Calculated properties

the reaction Si2H6* → 2 SiH3* on Mo(110) precovered with 8.0 O per nm², 1.12 nm² cell
functional: optB88-vdW//rev-vdW-DF2
remark: the same calculation in rev-vdW-DF2 missed its lab check on clean surfaces' barriers; the layer rearranges into a higher form than its reference, and a lower one may exist; an adsorbed state may be short-lived
reverse activation barrier from the separately adsorbed products: 0.76 eV